Calculated properties

According to HSE06 on r2SCAN geometries, hexagonal SiC (4H, P6₃mc) with 1.3×10²¹ Mg atoms/cm³ occupying 2.78% of the C positions (periodic array of neutral dopants, site beside 4 Si (quasi-cubic), at the undoped r2SCAN lattice, site symmetry 1, no spin-orbit coupling) (remark: not checked against measurements; another form is close in energy, and other methods may prefer it) has a calculated average energy of the next-to-lowest dopant band within the band gap, referenced to the valence-band maximum of 2.01 eV, a calculated minimum energy of the second-lowest defect band within the gap, measured from the valence-band edge of 1.93 eV, a calculated highest energy of the second in-gap impurity band from the bottom above the top of the valence band of 2.13 eV, a band filling of the second-lowest impurity band inside the gap of 100 %, a Mg weight of the second-lowest in-gap impurity band of 3 % and a fraction on the neighbours of Mg of the second-lowest impurity band in the gap of 35 %. At the HSE06 on r2SCAN geometries level, MgZnO2(Pmc21):Ge_Zn 6.25%, 1.3×10²¹ cm⁻³ (ordered alloy, periodic array of neutral dopants, at the undoped r2SCAN lattice, site symmetry m, no spin-orbit coupling) (remark: not checked against measurements; another form is close in energy, and other methods may prefer it) shows a calculated average energy of the next-to-lowest dopant band within the band gap, referenced to the valence-band maximum of 1.95 eV, a calculated minimum energy of the second-lowest defect band within the gap, measured from the valence-band edge of 1.80 eV, a calculated highest energy of the second in-gap impurity band from the bottom above the top of the valence band of 1.99 eV, a band filling of the second-lowest impurity band inside the gap of 100 %, a Ge weight of the second-lowest in-gap impurity band of 31 % and a fraction on the neighbours of Ge of the second-lowest impurity band in the gap of 50 %. According to r²SCAN, MgZnO2 (Pmc21) with Ge on 12.5% of the Zn sites (2.6×10²¹ cm⁻³) (ordered alloy, periodic array of neutral dopants, at the undoped r2SCAN lattice, site symmetry m, no spin-orbit coupling) (remark: not checked against measurements; the host is distorted throughout the cell; another form is close in energy, and other methods may prefer it) has a calculated average energy of the next-to-lowest dopant band within the band gap, referenced to the valence-band maximum of 1.43 eV, a calculated minimum energy of the second-lowest defect band within the gap, measured from the valence-band edge of 1.07 eV, a calculated highest energy of the second in-gap impurity band from the bottom above the top of the valence band of 1.58 eV, a band filling of the second-lowest impurity band inside the gap of 100 %, a Ge weight of the second-lowest in-gap impurity band of 26 % and a fraction on the neighbours of Ge of the second-lowest impurity band in the gap of 49 %.